Calculated properties

## wurtzite Al0.67Sc0.33N carrying Ti on the cation sublattice at 2.08% site occupancy and C on the anion sublattice at 2.08% site occupancy, 0 GPa, Al31Sc16TiCN47 quasirandom supercell, single configuration
r2SCAN+rVV10 results
density: 3.405 g/cm³
effective polar phonon frequency (perpendicular to c): 614 cm-1
effective polar phonon frequency (along c): 485 cm-1

## low quartz (silica), defect pair of magnesium at the silicon position and fluorine at the oxygen position, charge 0, spin 1/2, about C1 symmetry, nucleus: F with 1 Si at 1.63 Å and 1 Mg at 1.95 Å, part of the defect, 2.98 Å from the atom with the most spin
HSE results
remark: HSE06, which gave the structure, may spread the hole too far
net spin on the atom (in its Voronoi cell): 0.000 electrons

## non-crystalline HfO2 with 6.7 surface OH groups per square nanometer, reaction C4H9S* → C4H8 + S* + H* at a full inhibitor layer of butanethiol (bound by BuSH + OH* → C4H9S* + H2O; 3.3 per nm²), supercell area of 1.19 nm²
optB88-vdW//r2SCAN+rVV10 results
remark: r2SCAN+rVV10 missed its lab check on layers' densities and losses; one patch of a glass that a learned potential made
activation barrier: 2.03 eV
reaction energy (to the adsorbed products): 1.06 eV
reaction energy (to the separated products): 1.97 eV
desorption energy of the gaseous product: 0.91 eV

## gas-phase dissociative electron attachment e⁻ + Si(NH2)(OMe)3 → Si(OMe)3 + NH2⁻
ωB97M-V//ωB97X-D3(BJ) results
remark: not checked against measurements
thermochemical threshold energy at 0 K: 4.34 eV

## Be-doped rock-salt MgO (4 Be replacing Mg in 16 formula units), single SQS, (001) film coherently strained to NbN, space group P1
r2SCAN+rVV10 results
remark: not checked against measurements; the rock-salt cell is far from its ideal form
effective coordination number of Mg: 5.1
largest displacement of Mg from its ideal site: 0.38 Å
largest displacement of O from its ideal site: 0.63 Å

## clean (110) surface of molybdenum, reaction Ru(tmm)(CO)3 → C7H5O3Ru* + H* (by C-H scission; Ru(tmm)(CO)3 = tricarbonyl(trimethylenemethane)ruthenium) at a full inhibitor layer of acetylacetone (enol) (bound by Hacac → C5H7O2* + ½ H2; 3.3 per nm²), supercell area of 1.54 nm²
r2SCAN+rVV10 results
Bader charge of the reacting Mo atom at the transition state: 0.34 e
Bader charge of the reacting C atom at the transition state: -0.47 e
Bader charge of the reacting H atom at the transition state: -0.15 e

## non-crystalline InGaZnO4 formed by cooling at 270 kelvin per picosecond, Ga atom (bonded to 5 O; 2.71 Å from the defect) at interstitial H (charge +1; as a hydroxyl; nearest metals Ga at 2.5 Å, Zn at 2.5 Å, Ga at 2.7 Å, Ga at 3.4 Å and In at 3.4 Å)
HSE06 on r2SCAN geometries results
remark: such values missed their lab check; a learned potential made the glass
quadrupole coupling C_Q of ⁷¹Ga: -10.2 MHz

## gaseous Ir(N2)⁺, triplet, cation of: (dinitrogen)iridium
r2SCAN-D4//ωB97X-D3(BJ) results
remark: the singlet is spin-contaminated, so the true gap is probably about twice this
electronic energy of the singlet relative to the triplet: 0.23 eV

## indium zinc oxide (amorphous, 1 In per 2 Zn), O atom (bonded to 2 In and 1 Zn at 1.92 to 2.08 Å), defect-free, melt-quenched sample 2
r2SCAN with semicore states results
remark: such values missed their lab check; a learned potential made the glass
quadrupole coupling C_Q of ¹⁷O: 3.82 MHz

## polar Pca2₁ ZrO2 containing Ca on 3.12% of cation sites together with compensating O-site vacancies on 1.56% of O sites, Zr31CaO63 SQS (one configuration), (001) film, in-plane strain -2% biaxial, single domain, long axis labelled 1, polarization axis labelled 3 with its sense taken from the fluorite parent
LDA results
remark: not checked against measurements
elastic constant C44: 83 GPa
elastic constant C55: 91 GPa
elastic constant C66: 131 GPa

## cobalt disilicide [Fm-3m], C1 (fluorite) structure, fully relaxed tensile deformation in the [100] direction
r²SCAN results
remark: run without spin, though a magnetic state lies lower at the highest stress; past the first instability in r2SCAN
volume change (at 30% tensile strain): 10.7 %
volume change (at 32.5% tensile strain): 12.2 %
volume change (at 35% tensile strain): 13.5 %
volume change (at 37.5% tensile strain): 15.0 %
volume change (at 40% tensile strain): 16.4 %
volume change (at 42.5% tensile strain): 17.9 %

## hydroxylated bixbyite In2O3(111), with 3.4 bridging OH per nm², reaction O-InMe2* + O → O-InMe(CH2)* + OH (hydrogen abstraction by a radical; following O-H* + InMe3 → O-InMe2* + CH4; the grafted In is bonded to one O and one OH of the surface), 1.78 nm² cell
ωB97M-V//r2SCAN+rVV10 results
remark: not checked against measurements
reaction energy (from the separated reactants to the separated products): 0.01 eV

## bare RuAl(110), C atom (in C4H9S; bonded to 2 H and 2 C; one of 2 alike) of reacted BuSH (split into C4H9S (on Ru) and H (on Ru)), coverage 1.00 per nm²
RPBE ΔSCF on r2SCAN+rVV10 geometries results
remark: its lab check passed, but had no case like this; other products may be lower
core-level C 1s binding energy (from the Fermi level, calibrated to one measured line): 284.72 eV

## rutile tin dioxide [P42/mnm], defect pair of the oxygen vacancy and indium at the tin position, charge +1, atom: Sn with 5 O at 1.95 to 2.04 Å, 2.3 Å from the defect
r²SCAN results
Bader charge of Sn (ground state): 2.46 e
change in the Bader charge of Sn (from the perfect crystal): -0.12 e

## a 3-atom Cu cluster on TiN(111), with a full layer of O in the places of the next N, and H on one O in three, lowest form found, unreacted with the surface
RPBE results
remark: the same calculation in r2SCAN+rVV10 missed its lab check; an idealized termination
energy per atom relative to the bulk metal: 1.42 eV
binding energy per atom against free atoms (positive if bound): 1.62 eV

## gas-phase electron-impact dissociative ionization AsCl2Br + e⁻ → Br⁺ + AsCl2 + 2e⁻
CCSD(T)//ωB97X-D3(BJ) results
remark: not checked against measurements
thermochemical threshold energy at 0 K: 14.20 eV

## elementary step CH3OH* → CH3O* + H* at the Al/Rh-terminated (110) surface of RhAl
optB88-vdW//rev-vdW-DF2 results
remark: not checked against measurements
reaction energy (each species adsorbed separately): -0.70 eV

## bare Ni(111), ordered monolayer of the thiol C4H10S (R-SH → RS* + ½ H2, R = butyl), 4.81 molecules per nm², 1 per cell
rev-vdW-DF2 results
remark: this kind of calculation missed its lab check; such changes were mostly too negative
change in work function on coating: -1.67 eV

## cadmium telluride [F-43m], shear plane (111), shear direction [1-10], remaining stresses zero
r²SCAN results
stiffness of the softest long-wavelength acoustic wave (at 35% shear strain): 0.8 GPa

## clean C54 TiSi2(001) versus amorphous SiO2 with 4.1 OH groups per nm², initial uptake of tricarbonyl(trimethylenemethane)ruthenium after the inhibitor aniline (100 Pa; a layer with a one-molecule gap in each cell wherever it stays), P_prec = 10 Pa
transition-state theory on r2SCAN+rVV10 (no better than guessing on published processes) results
remark: this method missed its lab check on sticking probabilities; first steps on ideal surfaces, not a film's selectivity; one patch of a glass that a learned potential made; the limits are for a further step that takes 1 s or no time; the reference surface relaxed to a lower form; the slab has a lower form; this approach missed its lab check on selectivity; uptake on TiSi2(001) is rough
lower limit of log10 of the uptake rate on TiSi2(001) over that on SiO2 (150 °C): -16.1
lower limit of log10 of the uptake rate on TiSi2(001) over that on SiO2 (250 °C): -15.7
lower limit of log10 of the uptake rate on TiSi2(001) over that on SiO2 (350 °C): -15.3
upper limit of log10 of the uptake rate on TiSi2(001) over that on SiO2 (150 °C): -6.4
upper limit of log10 of the uptake rate on TiSi2(001) over that on SiO2 (250 °C): -3.8
upper limit of log10 of the uptake rate on TiSi2(001) over that on SiO2 (350 °C): -1.2

## wurtzite-type GaN with boron substituted on 8.33% of the cation sites, single-domain (0001) epitaxial film, +3% biaxial strain, alloy modeled by one Ga44B4N48 SQS
r²SCAN results
remark: not checked against measurements
elastic constant C11: 318 GPa
elastic constant C12: 89 GPa
elastic constant C13: 88 GPa
elastic constant C33: 359 GPa
elastic constant C44: 105 GPa

## SnF4(001), reaction Sn* + 4 F* + 3 Hhfac(g) → Sn vacancy + SnF(hfac)3(g) + 3 HF(g) at a top Sn atom (originally bonded to 6 F), cell area 1.65 nm²
RPBE//r2SCAN+rVV10 results
remark: r2SCAN+rVV10 missed its lab check on which materials etch
overall reaction energy per atom removed: 2.22 eV

## the gas-phase insertion MoOCl4 + SiF2 → MoO(SiClF2)Cl3
collision theory for hard spheres 5 Å across results
remark: not checked against measurements; no saddle was found, and the real rate may be far lower; may be far slower at low pressure
log10 of an upper bound on the rate constant in cm³ molecule⁻¹ s⁻¹ (100 °C, high-pressure limit): -9.5
log10 of an upper bound on the rate constant in cm³ molecule⁻¹ s⁻¹ (200 °C, high-pressure limit): -9.5
log10 of an upper bound on the rate constant in cm³ molecule⁻¹ s⁻¹ (300 °C, high-pressure limit): -9.4
log10 of an upper bound on the rate constant in cm³ molecule⁻¹ s⁻¹ (400 °C, high-pressure limit): -9.4

## C2H4 on clean W(110), adsorbed without dissociation, 0.88/nm²
r2SCAN+rVV10 results
remark: this method missed its lab check
adsorption energy (negative if bound): -2.22 eV